Calculated properties

When an isolated pair of neutral Ge and Pd atoms (lowest electronic state found, spin-unrestricted) is calculated with scalar-relativistic Hartree-Fock (remark: unlike r2SCAN's), the number of unpaired electrons (nα − nβ) at r = 1 Å is 4, the number of unpaired electrons (nα − nβ) at r = 1.4 Å is 2, the number of unpaired electrons (nα − nβ) at r = 1.5 Å is 2, the number of unpaired electrons (nα − nβ) at r = 1.6 Å is 2, the number of unpaired electrons (nα − nβ) at r = 1.8 Å is 2 and the number of unpaired electrons (nα − nβ) at r = 2 Å is 2. We ran r2SCAN with semicore states on an O atom (bonded to 1 Ga and 2 Zn at 1.81 to 2.02 Å) in amorphous 1:1:4 indium-gallium-zinc oxide (sample 2, generated by quenching, no defect introduced) (remark: such values missed their lab check; a learned potential made the glass) and found that its C_Q(¹⁷O) is -4.30 MHz. When reacted Hf(OMe)4 (split into C3H9HfO3 (on O and Si) and CH3O (on Si)) on dried amorphous SiO2, with strained, exposed Si and 1.4 free OH per nm² (coverage 0.69 per nm²) is calculated with r2SCAN on r2SCAN+rVV10 geometries (remark: one small patch, and a learned potential made the glass; the surface is metastable, as it has a lower form; other products may be lower), the vacuum-level shift upon adsorption (vs. the adsorbate-free surface) is -0.24 eV. We ran PBEsol on r2SCAN+rVV10 geometries on a freestanding (100)-oriented monoclinic HfO2 (P21/c) thin film with a thickness of 8 cation layers (bare surfaces) (remark: not checked against measurements) and found that its specific surface energy (mean of both faces) is 1.8 J/m^2, its total energy relative to the bulk m-phase (P21/c) is 385.1 meV per cation and its absolute electrostatic potential energy difference between the vacuum regions on either side of the slab is 0.00 eV.